We ran r2SCAN on ZrRh<sub>2</sub>In<sub>2</sub> (No. 164) and found that its Re ε<sub>r</sub> at 633 nm wavelength is 1.2 and its imaginary part of the dielectric constant at a wavelength of 633 nm is 16.
We ran r2SCAN on NiRhIr<sub>2</sub> (No. 12) and found that its Re ε<sub>r</sub> at 633 nm wavelength is -28 and its imaginary part of the dielectric constant at a wavelength of 633 nm is 34.
We ran r2SCAN on Ba<sub>3</sub>In<sub>8</sub>Ge<sub>3</sub> (No. 71) and found that its Re ε<sub>r</sub> at 633 nm wavelength is -8.1 and its imaginary part of the dielectric constant at a wavelength of 633 nm is 25.
We ran r2SCAN on SrIn<sub>4</sub>Ga<sub>2</sub> (No. 65) and found that its Re ε<sub>r</sub> at 633 nm wavelength is -21 and its imaginary part of the dielectric constant at a wavelength of 633 nm is 27.
When Pt2MnIn (I4/mmm) is calculated with r2SCAN, the Re ε<sub>r</sub> at 633 nm wavelength is -0.53 and the imaginary part of the dielectric constant at a wavelength of 633 nm is 17.
We ran r2SCAN on BaSrCuGe<sub>2</sub>Si (No. 69) and found that its Re ε<sub>r</sub> at 633 nm wavelength is 8.5 and its imaginary part of the dielectric constant at a wavelength of 633 nm is 16.
When CaLa<sub>5</sub>Pt<sub>6</sub> (No. 71) is calculated with r2SCAN, the Re ε<sub>r</sub> at 633 nm wavelength is 4.6 and the imaginary part of the dielectric constant at a wavelength of 633 nm is 18.
We ran r2SCAN on PdCu<sub>4</sub>Ge (No. 12) and found that its Re ε<sub>r</sub> at 633 nm wavelength is -10 and its imaginary part of the dielectric constant at a wavelength of 633 nm is 12.
When TiW (No. 227) is calculated with r2SCAN, the Re ε<sub>r</sub> at 633 nm wavelength is -0.02 and the imaginary part of the dielectric constant at a wavelength of 633 nm is 19.
When CoSn<sub>2</sub> (No. 12) is calculated with r2SCAN, the Re ε<sub>r</sub> at 633 nm wavelength is 3.6 and the imaginary part of the dielectric constant at a wavelength of 633 nm is 21.
We ran r2SCAN on Pd2Pt3Zn (Fddd) and found that its Re ε<sub>r</sub> at 633 nm wavelength is -15 and its imaginary part of the dielectric constant at a wavelength of 633 nm is 19.
We ran r2SCAN on Ni<sub>4</sub>AlAs<sub>3</sub> (No. 187) and found that its Re ε<sub>r</sub> at 633 nm wavelength is -5.2 and its imaginary part of the dielectric constant at a wavelength of 633 nm is 18.